With HSE06, we obtain for a missing Hf atom in monoclinic hafnium zirconate (HfZrO$_4$) (space group Pc) (polar orthorhombic phase, Hf and Zr in alternate (001) planes, charge -1, spin 1/2, about C1 symmetry, nucleus: Zr with 7 O at 2.04 to 2.29 Å, 5.12 Å from the atom with the most spin) (remark: the state is in doubt) a local spin population from Voronoi analysis of 0.000 electrons.

With HSE06 on r2SCAN+rVV10 geometries, we obtain for tetragonal (P42/nmc) ZrO2 with Sr on 6.25% of the cation sites and compensating vacancies on 3.12% of the O sites (clamped to the polar phase's (001) plane at 0% biaxial strain, in its own lowest orientation, one quasi-random Zr30Sr2O62 cell) (remark: not checked against measurements; the tetragonal cell is distorted, and is tetragonal only on average) a calculated energy gap (counting any defect levels) of 5.54 eV.

With r2SCAN+rVV10, we obtain for Ti(OiPr)4 adsorbed on bare cubic TaN(100), distorted (molecular adsorption, coverage 0.65 nm⁻²) (remark: this method missed its lab check; the thin slab distorts; the surface is metastable, as it has a lower form) an E$_{ad}$ (negative values indicate attraction to the surface) of -5.35 eV.

With rev-vdW-DF2, we obtain for the coincidence interface of Pnma NiSi(010) with two sheets of graphene (coincidence lattice of 4:21 surface meshes, azimuthal rotation 12.6°, graphene strained by 2.4% and 1%) (remark: not checked against measurements; an idealized interface; a lower structure may exist) a cleavage work within the NiSi film or substrate, leaving its interfacial layer attached of 2.94 J/m2.

With transition-state theory on r2SCAN+rVV10, we obtain for Mo(C6H6)2 adsorbed on a full inhibitor layer of bis(dimethylamino)dimethylsilane (bound by SiMe2(NMe2)2 + H* → SiC4H12N* + C2H7N; 2.1 per nm²), less one molecule per cell, on amorphous SiO$_2$ with 4.1×10¹⁴ OH/cm² (1.45 nm² supercell, gas pressure 10 Pa) (remark: not checked against measurements; a structure isn't fully relaxed; one patch of a glass that a learned potential made; the reference layer relaxed to a lower form; the slab has a lower form; with estimated vibrations) a log10 θ$_{eq}$ of the intact molecule at 250 °C, neglecting reactions of -6.3.

Calculations on the reaction O-[C6H11]* + HfCl4 → O-HfCl3* + [C6H11]Cl at a full inhibitor layer of 3-hexyne (bound by hexyne + H* → C6H11*; 2.8 per nm²), less one molecule per cell, on Cu2O(100) with 5.6 bridging OH per nm² (a model of copper's native oxide) (1.43 nm² cell) with rev-vdW-DF2//r2SCAN+rVV10 (remark: not checked against measurements; a higher saddle may lie on the way; a surface atom is drawn up, over an unknown barrier; an unconfirmed saddle; other bonds change too) yield an energy of the transition state with respect to the separated reactants of 2.28 eV and a barrier height measured from the adsorbed state of 3.23 eV.

Calculations on Rh(111) with adsorbed BHF with RPBE//rev-vdW-DF2 (remark: the same calculation in rev-vdW-DF2 missed its lab check; some starts fell apart, so it may be short-lived) yield a formation energy taking BH$_3$(g), HF(g) and H$_2$(g) as reference states of -1.69 eV.

Calculations on ZnO (P63mc) with Si on 2.78% of the Zn sites (1.2×10²¹ cm⁻³) (periodic array of neutral dopants, at the undoped r2SCAN lattice, no spin-orbit coupling) with TASK on r2SCAN geometries (remark: not checked against measurements) yield a height of the Fermi level above the conduction band bottom for rigid-band doping of the pure crystal to the same free-electron density of 1.615 eV and a D(E$_F$) for rigid bands of the pure host at matched electron density of 3e+21 per eV per cm³.

Calculations on wurtzite-type GaN with strontium substituted on 8.33% and zirconium on 8.33% of the cation sites (unstressed, one Ga$_{40}$Sr$_4$Zr$_4$N$_{48}$ SQS, uniform polarity inversion across the flat-layer hexagonal state) with LDA (remark: the same calculation in r2SCAN+rVV10 missed its lab check; real films switch at far lower fields) yield an ideal coercive field from the steepest point of the switching energy profile, forward of 33.0 MV/cm and a homogeneous-switching coercive field from the path's steepest slope, backward of 29.9 MV/cm.

Calculations on the gas-phase dissociative electron attachment e⁻ + HfCl3(NHMe) → HfCl2(NHMe) + Cl⁻ with PBE0-D3(BJ)//ωB97X-D3(BJ) (remark: not checked against measurements) yield a reaction threshold energy from thermochemistry at 0 K of 1.72 eV.

Calculations on HfO$_2$ with the monoclinic P21/c structure, Eu acceptors on 6.25% of the cation sublattice, O-site vacancies (1.56%) providing charge compensation (zero external stress, random alloy modelled by one Hf$_{30}$Eu$_2$O$_{63}$ SQS) with r2SCAN+rVV10 yield an ECN of Eu of 6.8, an average bond distance of Eu to its bonded neighbors of 2.300 Å, an ECN of Hf of 6.6, an average bond distance of Hf to its bonded neighbors of 2.123 Å, an ECN of O of 3.4 and an average bond distance of O to its bonded neighbors of 2.131 Å.

Calculations on In impurity at the (10$\bar{1}$1) symmetric tilt boundary with [1$\bar{2}$10] tilt axis in hexagonal close-packed Ru (solute concentration at the boundary of 1 atom/0.66 nm²) with RPBE (remark: the same calculation in r2SCAN missed its lab check) yield a segregation energy at the most stable site, relative to a substitutional site in bulk Ru (negative = favorable segregation) of -0.34 eV.

Calculations on Te-substituted HfO$_2$ with the tetragonal P42/nmc structure and an Te cation fraction of 6.25% (zero external stress, random alloy modelled by one Hf$_{30}$Te$_2$O$_{64}$ SQS) with r2SCAN+rVV10 (remark: the tetragonal cell is distorted, and is tetragonal only on average) yield an ECN of Te of 4.1, an average bond distance of Te to its bonded neighbors of 2.032 Å, an ECN of Hf of 6.5, an average bond distance of Hf to its bonded neighbors of 2.130 Å, an ECN of O of 3.2 and an average bond distance of O to its bonded neighbors of 2.128 Å.

Calculations on an H that isn't a hydroxyl's at an O vacancy holding one H (charge 0; with one electron trapped on metals) in amorphous InGaZnO4 of low density (4.75 g/cm³) with r²SCAN (remark: not checked against measurements; a learned potential made the glass; such forms are almost never the stable ones; some sites may ionize in a larger cell) yield a mean ¹H A$_{iso}$ over 12 sites of 30 MHz, a minimum isotropic ¹H hyperfine coupling constant over 12 sites of 3 MHz, an A$_{iso}$(¹H) (maximum of 12 sites) of 114 MHz, a 1σ dispersion in the isotropic part of the ¹H hyperfine tensor over 12 sites of 38 MHz, an isotropic ¹H hyperfine coupling (mean over the 4 sites where it's bonded to 1 Ga and 1 Zn) of 11 MHz and an isotropic ¹H hyperfine coupling (mean over the 4 sites where it's bonded to 1 In and 1 Ga) of 34 MHz.

Calculations on strontium-doped ZrO$_2$ in the polar Pca2_1 phase, Sr on 3.12% of cation sites with compensating V_O on 1.56% of O sites ((111) film, equibiaxial strain -2%, one SQS realization, cell contents Zr$_{31}$SrO$_{63}$) with r2SCAN+rVV10 yield a Z*(Sr), mean of 2.67 e, a Z*(Zr), mean of 5.35 e and a Z*(O), mean of -2.67 e.

With GGA-PBEsol, we obtain for the band of the Si-H stretch of SiH2 bonded to Cl and Ge (2 modes per cell) at the reacting site after the step SiH2Cl2(g) → SiH2Cl* + Cl* (at neighbouring atoms of two dimers in one row (bare Ge and bare Ge)) on otherwise H-covered Si(001)-2×1 (2.4 nm² cell) (remark: the product may have lower forms) an average interatomic distance in the bonds that stretch of 1.499 Å.